formula & symmetry & case & theory & remark & result \\
\hline
orthorhombic CaYRhGa & #38 & - & r2SCAN+rVV10 & - & DOS near EF (about ±0.4 eV) 0.655 states/eV per atom \\
tetragonal Mg2Ir5GaB2 & #127 & Al_{Ga} center, 1/4 substitution & r2SCAN & doubtful & DOS near EF (about ±0.4 eV) 0.267 states/eV per atom \\
rhombohedral Ti2InS & #160 & B_{S} center, 1/7 substitution & r2SCAN+SOC & - & DOS near EF (about ±0.4 eV) 0.661 states/eV per atom \\
hexagonal HfZr2 & #189 & Ta_{Zr} center (next to 6 Hf and 6 Zr), 25% Ta doping & PBEsol & - & DOS near EF (about ±0.4 eV) 1.202 states/eV per atom \\
trigonal LaSc2NO2 & #164 & - & LAK & - & DOS near EF (about ±0.4 eV) 0.230 states/eV per atom \\
trigonal TiV3C2Ge2 & #156 & Vac_{V}× center (site 3 of 3), supercell size: 32 atoms & LDA & - & DOS near EF (about ±0.4 eV) 0.561 states/eV per atom \\
hexagonal Nb4Co6GaGe & #187 & - & SG4 & - & DOS near EF (about ±0.4 eV) 1.244 states/eV per atom \\
A15 Mo3Sn & Pm-3n & Ga substituting for Sn, 1 in 8 & r2SCAN & - & DOS near EF (about ±0.4 eV) 0.540 states/eV per atom \\
monoclinic Hf2Ni2Si3 & #11 & - & HSE12 & - & DOS near EF (about ±0.4 eV) 0.234 states/eV per atom \\
CaMgZn2Al2 & P-3m1 & - & HSE06 & - & DOS near EF (about ±0.4 eV) 0.312 states/eV per atom \\
MAX-phase Ta2GaC & - & As_{Ga} center, 1/8 substitution & r2SCAN & - & DOS near EF (about ±0.4 eV) 0.372 states/eV per atom \\
monoclinic NbVSb4 & #8 & Ta_{Nb} center, 1/6 substitution & r2SCAN & - & DOS near EF (about ±0.4 eV) 0.302 states/eV per atom \\
FeAlGe & P42/mmc & Ga substituting for Al, 25% Ga & HSE12 & - & DOS near EF (about ±0.4 eV) 0.314 states/eV per atom \\
SrLaNiO4 & Cmcm & Y substituting for La, 1 in 4 & BLYP & - & DOS near EF (about ±0.4 eV) 0.229 states/eV per atom; spin polarisation near the Fermi level -6.86 %; net magnetic moment of the simulation cell (spin only) 1.81 μB; highest spin moment of any atom 0.524 μB \\
Sr3Au4Cu2 & C2/m & Mn substituting for Cu, 1 in 6 & HSE06 & - & DOS near EF (about ±0.4 eV) 0.346 states/eV per atom; spin polarisation near the Fermi level -2.12 %; net magnetic moment of the simulation cell (spin only) 4.673 μB; highest spin moment of any atom 4.563 μB \\
tetragonal Cr2B & - & - & r2SCAN & - & DOS near EF (about ±0.4 eV) 0.758 states/eV per atom \\